Computed values

r2SCAN+rVV10 predicts that C₁₃H₁₄Br₂ in #2 has a distance to the convex hull of 352 meV per atom, an atomization energy per atom of 4.50 eV atom⁻¹ and a ρ_calc of 1.81 g cm⁻³.

r2SCAN meta-GGA gives Ga₃Rh₂Ti₃ in #189 a V_zz at the Ga nucleus of -6.74 ×10²¹ V/m², an asymmetry parameter of the electric field gradient at Ga of 0.29, an unsigned quadrupole coupling constant (QCC) of Ga of 27.9 MHz and a highest ν_NQR(Ga) of 14.1 MHz.

r2SCAN meta-GGA gives Pt₄HfMg₃ in #51 a bare plasma frequency ω_pl of 4.73 eV, a v_F,rms of 7.53 ×10⁵ m/s, a resistivity–mean free path product (ρλ) of 17.5 ×10⁻¹⁶ Ω m², a minimum plasma energy ħω_p of 4.01 eV, a largest principal plasma frequency of 5.13 eV and a ρλ along the most favorable axis of 15.3 ×10⁻¹⁶ Ω m².

r2SCAN+U+rVV10 predicts that Ag5CuBr12 in P-1 has an enthalpy of formation of -0.3 eV atom⁻¹.

r2SCAN + spin-orbit coupling predicts that Li6AsP in P-6m2 has a spin-orbit-induced spin splitting in the valence band of 0.00 meV and a spin-splitting energy ΔE (CB) of 1 meV.

r2SCAN meta-GGA predicts that MnPdPt4As in P4/mmm has an interband imaginary permittivity ε″ at 3 eV of 15 and an interband imaginary permittivity ε″ at 5 eV of 7.0.

r2SCAN+rVV10 gives C₁₇H₁₈O₃ in #2 a cell volume per atom of 9 Å³/atom.

r2SCAN meta-GGA gives Ba3AlSi2 in P21/c a mean net atomic charge of Ba from Bader analysis of 1.17 e, a mean net atomic charge of Al from Bader analysis of 0.80 e and a mean net atomic charge of Si from Bader analysis of -2.16 e.

r2SCAN meta-GGA predicts that Sr₂Ba in #139 has a n(Ba 5p) per atom summed over filled states of 6.0 and a mean energy of the filled barium 5p states measured from the Fermi level of -14.77 eV.

r2SCAN+rVV10 predicts that S₂₄PBr₃ in #160 has a cell volume per atom of 26 Å³/atom.

r2SCAN+rVV10 predicts that V₂AgF₁₂ in #2 has an in-plane hole mass of 32 m₀, a density-of-states mass m_d* for holes of 15 m₀, an effective density of states in the valence band at 300 K of 1.5e+21 cm^-3, a separation of the two highest valence bands in the VBM spin channel of 0.38 eV and an energy offset to the valence-band maximum of the other spin channel of 0.06 eV.

r2SCAN+rVV10 gives Hg2TiV2S6 in C2/m a cell volume per atom of 22 Å³/atom.

r2SCAN meta-GGA gives BaCu2In in R-3m a lightness (L*) of 80, a CIELAB a* of -1, a CIELAB b* of 21 and a CIELAB chroma C* of 21.

r2SCAN meta-GGA predicts that Sc4RuAl in C2/c has a theoretical E_gap of 0.0 eV.

r2SCAN+rVV10 predicts that GaPSe₄ in #20 has a n(Ga 4s) per atom summed over filled states of 1.1, a centroid of the occupied Ga 4s PDOS (E_VBM = 0) of -7.37 eV, a n(Ga 4p) per atom summed over filled states of 1.7, a n(P 3p) per atom summed over filled states of 3.0, a n(Se 4p) per atom summed over filled states of 4.3 and a centroid of the occupied Se 4p PDOS (E_VBM = 0) of -2.61 eV.

r2SCAN meta-GGA gives GaPd₄Y₂Ge₃ in #115 a bare plasma frequency ω_pl of 4.82 eV, a v_F,rms of 5.74 ×10⁵ m/s, a resistivity–mean free path product (ρλ) of 12.8 ×10⁻¹⁶ Ω m², a minimum plasma energy ħω_p of 3.87 eV, a largest principal plasma frequency of 5.23 eV and a ρλ along the most favorable axis of 10.9 ×10⁻¹⁶ Ω m².

r2SCAN meta-GGA predicts that Ag7Ga3 in C2/m has an Ag 4d projected DOS at the Fermi level (states/eV per Ag atom) of 0.060, a Ga 4s projected DOS at the Fermi level (states/eV per Ga atom) of 0.14 and a Ga 4p projected DOS at the Fermi level (states/eV per Ga atom) of 0.51.

r2SCAN meta-GGA gives Pt₆PdCo₅ in #65 a Co 3d projected DOS at the Fermi level (states/eV per Co atom) of 0.64, a Pd 4d projected DOS at the Fermi level (states/eV per Pd atom) of 0.44 and a Pt 5d projected DOS at the Fermi level (states/eV per Pt atom) of 0.29.

r2SCAN meta-GGA gives kappa-phase CoMo₄Zr₉ an interband imaginary permittivity ε″ at 3 eV of 20 and an interband imaginary permittivity ε″ at 5 eV of 10.

r2SCAN meta-GGA predicts that ZnAgHf₂ in #99 has a bare plasma frequency ω_pl of 3.67 eV, a v_F,rms of 5.63 ×10⁵ m/s, a resistivity–mean free path product (ρλ) of 21.6 ×10⁻¹⁶ Ω m², a minimum plasma energy ħω_p of 3.30 eV, a largest principal plasma frequency of 3.85 eV and a ρλ along the most favorable axis of 19.2 ×10⁻¹⁶ Ω m².

r2SCAN meta-GGA predicts that VS in #194 has a compression modulus of 97 GPa.

r2SCAN+rVV10 gives PdP₄F₁₂ in #217 a cell volume per atom of 15 Å³/atom.

r2SCAN meta-GGA predicts that Ga₅RhHf in #123 has a n(Ga 4p) per atom summed over filled states of 2.0 and a mean energy of the filled gallium 4p states measured from the Fermi level of -4.30 eV.

r2SCAN+U gives RbV2MoO8 in P-1 a n(O 2p) per atom summed over filled states of 4.8 and a centroid of the occupied O 2p PDOS (E_VBM = 0) of -3.38 eV.